ZnTe (F-43m) with In on 3.12% of the Zn sites (5.6×10²⁰ cm⁻³) (periodic array of neutral dopants, at the undoped r2SCAN+rVV10 lattice, no spin-orbit coupling) was studied in DFT-r2SCAN (remark: not checked against measurements; its carriers are neither clearly free nor bound), where its computed In s in-gap level position (majority spin, mean) relative to the valence band maximum equals 1.77 eV, its computed bottom of the In s in-gap level in the majority-spin channel, referenced to the valence band maximum equals 1.44 eV, its computed top of the spin-majority In s states within the gap relative to the valence band maximum equals 1.86 eV, its occupation of the in-gap In s level in the majority-spin channel equals 96 % and its In weight of the majority-spin In s gap level equals 35 %.